First-principles data

When CsHClF in Ima2 is calculated with DFT-PBEsol, the length of lattice vector a is 8.328 Å, the unit cell dimension b is 6.894 Å, the unit-cell edge length c is 6.695 Å, the density is 3.256 g cm⁻³ and the avg. NN distance rNN is 1.750 Å. When W₂NbSi₆ in C2/m is calculated with PET-OMat-S (machine-learned potential), the wavenumber of the lowest-lying optical phonon at the Brillouin zone centre (negative if imaginary) is 124.0 cm-1. When BaPCl in Cc (-3% biaxial strain in the (001) plane) is calculated with DFT-r2SCAN, the length of lattice vector a is 9.166 Å, the unit cell dimension b is 4.694 Å, the unit-cell edge length c is 9.420 Å, the density is 3.742 g cm⁻³, the avg. NN distance rNN is 2.552 Å and the smallest first-neighbour distance of chlorine is 2.245 Å. When MgCdSn2O6 in Pmn21 (+1.5% biaxial strain in the (001) plane) is calculated with DFT-PBEsol, the longest center-to-vertex distance in the O coordination polyhedron is 2.408 Å and the (001) out-of-plane strain is -1.317 %. We ran DFT-r2SCAN on Pb₃TiZr₂O₉ in Cmmm (P = 6 GPa) (remark: doubtful) and found that its electron effective mass is 0.78 m_0. We ran vdW-DF on AuAg in R-3m and found that its density of electronic states g(E) within roughly 0.2 eV on either side of the Fermi level is 0.284 states/eV per atom and its mean magnitude of the group velocity on the Fermi surface is 13.61 10⁵ m/s. We ran DFT-PBEsol on orthorhombic NiGe in Pnma ((001) in-plane biaxial strain of +3%, no out-of-plane cell relaxation) and found that its theoretical E_gap is 0.00 eV. When RbB₂C₆ in Amm2 (lattice fixed to that of CsB₂C₆) is calculated with DFT-PBE, the avg. NN distance rNN is 1.667 Å and the mean distance between the rubidium site and the 12 closest atoms is 3.430 Å.